Calculated properties

At the LAK + Landauer transport level, P substituting for Al at the Σ9 (221)[1-10] symmetric tilt grain boundary in CsCl-type RuAl (1.25 solute atoms per nm²) (remark: the same calculation in r2SCAN missed its lab check on pure metals' clean boundaries; may not be converged) shows an increase in resistance-area product over the clean boundary of -0.014 fΩ m², a RA of 0.887 fΩ m², a mean electron reflection probability of 55.0 % and a G/A (Landauer) of 0.6199 ×10¹⁵ S/m².